sodium stannate trihydrate (R3̄, No. 148) was studied in r2SCAN+rVV10, where its hole mass (in the ab plane) equals 7.2 m_e and its hole mass (along c) equals 11 m_e.
Within r2SCAN+rVV10, RbHgBrCl2 (Cmcm) is found to have a hole mass (along a) of 0.96 m_e, a hole mass (along c) of 1.4 m_e and a hole mass (along b) of 1.9 m_e.
C3H10NBr (P21/m) was studied in r2SCAN+rVV10, where its hole mass (along b) equals 3.5 m_e, its hole mass (at 21° from the normal to the bc plane) equals 11 m_e and its hole mass (at 11° from [10−1]) equals 23 m_e.
Within r2SCAN+U, Li3Ni3FeO8 (P-1) is found to have a hole mass (at 26° from [10−1]) of 0.96 m_e, a hole mass (at 6° from b) of 2.2 m_e and a hole mass (at 11° from the normal to the ab plane) of 4.0 m_e.
Within DFT (r2SCAN), the francium indium sulfide FrIn₅S₈ (C2/m, No. 12) is found to have a hole mass (at 15° from [10−1]) of 0.94 m_e, a hole mass (along b) of 1.6 m_e and a hole mass (at 24° from [101]) of 2.9 m_e.
the sodium dysprosium holmium telluride Na₂DyHoTe₄ (P2/m, No. 10) was studied in r2SCAN+rVV10, where its hole mass (along a) equals 0.37 m_e, its hole mass (along b) equals 0.38 m_e and its hole mass (normal to the ab plane) equals 2.4 m_e.
Within r2SCAN+rVV10, MoNCl3 (P-1) is found to have a hole mass (at 18° from a) of 4.0 m_e, a hole mass (at 12° from [111]) of 7.1 m_e and a hole mass (at 19° from [01−1]) of 13 m_e.
Sr2TmNbO6 (Imm2) was studied in DFT (r2SCAN), where its hole mass (along a) equals 1.2 m_e, its hole mass (along c) equals 1.4 m_e and its hole mass (along b) equals 7.5 m_e.
the calcium cadmium bromide CaCdBr₄ (C2/m, No. 12) was studied in r2SCAN+rVV10, where its hole mass (at 4° from the normal to the bc plane) equals 1.1 m_e, its hole mass (at 4° from c) equals 4.5 m_e and its hole mass (along b) equals 6.0 m_e.
Within r2SCAN+U+rVV10, V₃OF₁₁ (P1, No. 1) is found to have a hole mass (at 4° from b) of 3.1 m_e and a hole mass (at 4° from the normal to the bc plane) of 27 m_e.
the thallium calcium protactinium sulfide Tl₃Ca₂PaS₆ (C2/m, No. 12) was studied in r2SCAN+rVV10, where its hole mass (at 4° from the normal to the ab plane) equals 0.38 m_e, its hole mass (at 4° from a) equals 1.2 m_e and its hole mass (along b) equals 1.4 m_e.
cesium octahydrotriborate (Cmcm, No. 63) was studied in DFT (r2SCAN), where its hole mass (along c) equals 1.7 m_e, its hole mass (along a) equals 3.9 m_e and its hole mass (along b) equals 38 m_e.